DFT results

When the aqueous cleavage of the Si-O bond of Si(CH₂Cl)(CH₃)₂-OSiH₃ (a cluster model of a silylated oxide or low-k film) by H₃PO₄ (3 further explicit waters, etchant at 1 mol/L, direct path with no adduct) is calculated with LC-ωPBE-D3(BJ)/SMD//B3LYP-D4 (remark: this method missed its lab check), the Gibbs free energy of the reactant complex relative to the separated reactants at 25 °C is 29.6 kJ mol⁻¹, the relative free energy of the TS (Si-O formation, Si-O cleavage and 3 H transfers, separated reactants = 0, 25 °C) is 102.9 kJ mol⁻¹ and the free energy of the product complex with respect to the isolated reactants at 25 °C is 16.9 kJ mol⁻¹.
We ran r²SCAN with semicore states on an O atom (bonded to 1 Ga and 2 Zn at 1.82 to 1.95 Å) in amorphous gallium-zinc oxide (1:2 Ga:Zn) (defect-free, quenched sample 3) (remark: such values missed their lab check; a learned potential made the glass) and found that its ¹⁷O quadrupolar coupling constant C_Q is 5.42 MHz.
We ran r²SCAN with HSE06 band edges on a K interstitial in tetragonal barium titanate (P4mm) (in the growth that favours it most, with chemical potentials relative to the elements of 0 eV for K) (remark: the perfect host is probably unstable at 0 K; a lower state may be missing; not checked against measurements) and found that its E_f(q = +1, EF = E_VBM) is 3.13 eV and its ΔHf (EF = E_VBM + Eg/2) is 4.78 eV.
We ran rev-vdW-DF2 with HSE06 band edges on Co substituting for Zn in tetragonal MgZnSe₂ (P4̄m2) (an ordered alloy, with the pure elements as reservoirs) (remark: not checked against measurements) and found that its ΔHf (EF = E_VBM + Eg/2) is 1.74 eV and its equilibrium charge state for a mid-gap Fermi level is 0.00 e.
We ran B3LYP-D4/C-PCM on the fifth transition state in the aqueous cleavage of the Si-N bond of Si(NH2)F2-N(SiH3)2 (a cluster model of silicon nitride) by HF2⁻ with NH4⁺ (3 further explicit waters, etchant at 1 mol/L, its parts already together, associative path; at this point: Si-N breaks) and found that its Si–N(leaving group) distance is 3.042 Å and its imaginary frequency magnitude is 58 cm^-1.
We ran PBEsol on polar orthorhombic (Pca21) Hf₀.₇₅Zr₀.₂₅O₂ with Sr on 3.12% of the cation sites and compensating vacancies on 1.56% of the O sites (stress-free, one quasi-random Hf23Zr8SrO63 cell, uniform polarization reversal with the polar and spacer layers swapping roles) (remark: the same calculation in r2SCAN+rVV10 missed its lab check; another path to the same state is lower; real films switch at far lower fields) and found that its intrinsic coercive field from the maximum slope of the switching path, forward is 16.1 MV/cm and its intrinsic coercive field from the maximum slope of the switching path, backward is 14.4 MV/cm.
We ran r²SCAN+rVV10 on a free-standing Hf₀.₅Zr₀.₅O₂ slab (parent phase: tetragonal P42/nmc, orientation: (112), cation layers: 7) (indexed on a 3.6 × 3.6 × 5.2 Å cell, Hf and Zr in alternate planes, bare) (remark: not checked against measurements; it may have no barrier to the lower form; only metastable) and found that its average cation Bader charge in cation layer 7 (counted from the surface with the higher vacuum level) is 2.59 e.
When the reaction I* + H* → HI(g) (recombinative desorption) at neighbouring atoms of two dimers in one row (Ge-I and Sn-H) on otherwise H-covered Ge(001)-2×1 (2.56 nm² cell) is calculated with HSE06-D3(BJ)//r²SCAN+rVV10 (remark: r2SCAN+rVV10 missed its lab check on barriers; no saddle was found), the Ea is 2.37 eV.
We ran TASK on r²SCAN+rVV10 geometries on P3̅m1 HfS₂ with Cl at 6.2×10²⁰ cm⁻³ on 2.08% of S sites (bulk layered crystal, periodic array of neutral dopants, at the undoped r2SCAN+rVV10 lattice, no spin-orbit coupling) (remark: not checked against measurements) and found that its band velocity at EF normalised to the undoped value after correction for band folding by the dopant array is 0.96, its spectral weight retained by the unfolded band at EF is 86 %, its Cl-projected weight of the band at EF is 0.3 % and its wavefunction weight of the undoped band on the replaced atom at kF is 0.4 %.
When anatase TiO₂:Ge (I41/amd) with Ge_Ti on 3.12% of Ti sites, 9.1×10²⁰ cm⁻³ (periodic array of neutral dopants, at the undoped r2SCAN lattice, no spin-orbit coupling) is calculated with LAK on r²SCAN geometries (remark: not checked against measurements), the change in energy with doping of the lowest level arising from valence band edge splitting is -0.070 eV, the SW of the lowest VBM sublevel is 14 %, the shift caused by doping in the second lowest of the levels split from the top of the valence band is 0.019 eV and the spectral weight (SW) of the second lowest of the levels split from the top of the valence band is 85 %.
We ran ωB97M-V/SMD//B3LYP-D4 on the third transition state in the aqueous cleavage of the Si-Si bond of Si(SiH3)(OH)2-SiH3 (a cluster model of silicon) by F⁻ (6 further explicit waters, etchant at 1 mol/L, associative path; at this point: H transfer) and found that its intrinsic atomic orbital partial charge on the central silicon atom is 1.55 e and its leaving Si atom charge (IAO) is -0.08 e.
When a symmetric Σ7 (321)[1̄11] tilt grain boundary in RuAl (CsCl structure) decorated with Mn on Ru sites (3.0 solute atoms per nm²) is calculated with PBEsol + Landauer transport (remark: the same calculation in r2SCAN missed its lab check on pure metals' clean boundaries; what a magnetic solute adds depends strongly on the functional; may not be converged), the RA_↑ is 2.06 fΩ m² and the spin-resolved specific resistance (spin down) is 3.37 fΩ m².
We ran HSE06 on interstitial H in GaAl3P4 (P-43m) (an ordered alloy) and found that its shortest H–P separation, defect charge +1 is 1.43 Å and its shortest H–Al separation, defect charge -1 is 1.96 Å.
We ran HSE06 on r²SCAN geometries on an In atom (bonded to 6 O; 3.41 Å from the defect) at interstitial H (charge +1; as a hydroxyl; nearest metals Ga at 2.4 Å, In at 2.6 Å, Ga at 2.7 Å, Ga at 3.1 Å and Ga at 3.2 Å) in non-crystalline In–Ga–Zn oxide with [In]:[Ga]:[Zn] = 3:2:1 (remark: such values missed their lab check, which had only other elements; a learned potential made the glass; includes a lasting rearrangement of the glass) and found that its indium-115 quadrupolar coupling C_Q is 253 MHz.
When Au dopant at an Ge lattice site, 1/2⟨110⟩{001} Lomer edge dislocation, in cubic Ge (germanium) (Fd3̄m) (Burgers vector 1/2⟨110⟩, line along ⟨110⟩, glide plane (001), core structure: 5/7 ring, one defect per 16.1 Å of line) is calculated with r²SCAN (remark: this method missed its lab check in Si; may be much too strong, as the cell's other dislocations add to the shear; the crystal between the cell's cores is strongly sheared), the defect–dislocation interaction energy at defect charge q = -1, with attraction counted as positive is 1.01 eV.
We ran r²SCAN on HSE06 geometries on the La–W complex (La_Hf–W_Hf) in m-hafnium oxide (charge 0, spin 1/2, about C1 symmetry, nucleus: O with 3 Hf at 2.09 to 2.39 Å, 1 W at 2.17 Å and 1 O at 2.32 Å, 2.17 Å from the atom with the most spin) (remark: the sign means little, as η is near 1) and found that its quadrupolar coupling constant χ of oxygen-17 is -2.45 MHz.
When the reaction AlH2(iPr-amd)* → AlH(iPr-amd)* + H* on Al/Cu-terminated θ-CuAl2(101) (iPr-amd: N,N'-diisopropylacetamidinate) is calculated with r²SCAN+rVV10//rev-vdW-DF2 (remark: the same calculation in rev-vdW-DF2 missed its lab check), the activation energy from the adsorbed reactant is 0.26 eV and the apparent activation barrier, referenced to the gas-phase reactant is -1.54 eV.
When the band of the Si-H stretch of SiH2 bonded to N and O (the higher in wavenumber of 2 such; one mode per cell) at the reacting site before the step O-H* + O-SiH2(NHtBu)* → (O)2SiH2* + tBuNH2 (earlier: SiH2(NHtBu)2 binds at O-H and loses NHtBu as tBuNH2) on amorphous InGaZnO₄ with a surface OH density of 6.9 nm⁻² (1.2 nm² cell) is calculated with PBEsol (remark: not checked against measurements; one small patch, and a learned potential made the glass; rough, from few k-points), the per-cell infrared absorption intensity summed over x and y in the surface plane is 53 km/mol.
When a surface Ge atom (bonded to 3 Si, and to In of the adsorbate; 0.3 Å below the adsorbate-free surface's top heavy atom) beside reacted InMe3 (split into CH3In (on Ge and Si), CH3 (on Ge) and CH3 (on Si)) on (100)-oriented Si₀.₅Ge₀.₅ with a bare surface (tilted dimers, p(2×2) superstructure) (coverage 0.82 per nm²) is calculated with r²SCAN ΔSCF on r²SCAN+rVV10 geometries (remark: its lab check passed, but had no case like this; one random arrangement of the alloy; a 3p hole stands in for the 3d one; other products may be lower), the Ge 3d5/2 core ionization energy (relative to the vacuum level of the surface with no adsorbate, calibrated using one experimental peak) is 33.63 eV, the Ge 3d5/2 chemical shift referenced to the substrate's own Ge 3d5/2 line is -0.29 eV, the Ge 3d5/2 XPS shift due to initial-state effects, measured from the substrate's own peak is -0.27 eV and the core-hole screening contribution to the Ge 3d5/2 BE shift relative to the substrate signal is -0.02 eV.
When a Cl atom (bonded to Cl, and to O of the surface) of intact adsorbed Cl2 on hydroxylated wurtzite ZnO(0001), with 5.6 bridging OH per nm² (coverage 0.92 per nm²) is calculated with r²SCAN on r²SCAN+rVV10 geometries (remark: the slab has an unscreened polarization field; partly dissociated, with a bond stretched by over 18%; at best metastable, as a reacted form is lower; a bond of the surface opens; less sure, as electrons probably drifted into a level that the hole pulls down), the Bader charge of Cl with the core hole (hole charge included) is 0.32 e and the screening electrons gained by the adsorbate with the core hole (Bader count, which overstates charge transfer) is 0.62.
We ran r²SCAN molecular dynamics on the recoil ejection of F from the surface of rearranged form of fluorinated β-Ga2O3(010), with terminal F and bridging F (kick 25° from the outward normal at a random open azimuth to the F atom, which has 1 F-Ga bond to the surface and is outermost, 1.37 nm² cell at 0 K, one trajectory after a recoil of 6.078 eV) and found that its normal component of the F kinetic energy after 8.54 fs is 3.14 eV, its normal component of the F kinetic energy after 17.94 fs is 1.55 eV, its normal component of the F kinetic energy after 35.38 fs is 0.64 eV and its normal component of the F kinetic energy after 58.34 fs is 0.35 eV.
We ran r²SCAN-D4//ωB97X-D3(BJ) on the product complex of the gas-phase ligand exchange Si(CH3)2(OCH3)2 + Al(CH3)3 → Si(CH3)3(OCH3) + Al(CH3O)(CH3)2 (singlet) (remark: not checked against measurements) and found that its H_rel (298 K, separated reactants as zero) is -117.1 kJ mol⁻¹.
We ran ωB97M-V//r²SCAN+rVV10 on the etch step *Ti + *OH + HF(g) + NH3(g) → *Ti-F + H2O(g) + NH3(g) (HF turning OH into H2O, with NH3 as the proton's relay, with its F going to Ti) on tetragonal SrTiO₃(001) (SrO termination), hydroxylated: 3.3 nm⁻² OH bridging two Sr, 3.3 nm⁻² lattice OH (1.21 nm² cell) (remark: not checked against measurements; the surface is metastable, as it has a lower form) and found that its co-adsorption energy of both molecules before reaction (negative if bound) is -1.36 eV, its reaction energy from the separated reactants to the separated products is 0.15 eV, its best-site net reaction energy including product desorption, relative to the separated reactants is -0.31 eV and its E(adsorbed products) − E(separated reactants) is -1.25 eV.
We ran r²SCAN+rVV10 on I/Nb(110) with 3.3 I atoms nm⁻² adsorbed on the originally clean surface (0.92 nm² cell) and found that its pre-modification mean Bader charge of surface Nb that becomes bonded to 1 added I is -0.10 e, its mean Bader charge of surface Nb bonded to 1 added I, after modification is 0.07 e, its pre-modification average Nb–Nb back-bond distance (bonds that remain unbroken) at surface Nb sites that bind 1 added I is 2.827 Å and its post-modification average Nb–Nb back-bond distance (unbroken bonds) at surface Nb sites with 1 added I is 2.844 Å.